Simulation summary

At the DFT-r2SCAN level, Cl impurity at the (10$\bar{1}$1) symmetric tilt boundary with [1$\bar{2}$10] tilt axis in hexagonal close-packed Ru (Ru-site substitution, d = 1.9 Å from the GB plane, GB area per solute 0.66 nm²) (remark: this method missed its lab check) shows an E$_{seg}$ relative to a substitutional site in bulk Ru (negative if bound) of -0.65 eV.